Calculated properties

Within r²SCAN, the scandium zirconium nitride Sc4ZrN5 in No. 71 is found to have a λ⟨ω²⟩ of 749 meV² and a logarithmic moment ω_log of the Eliashberg spectral function at the r2SCAN level of 45.8 meV.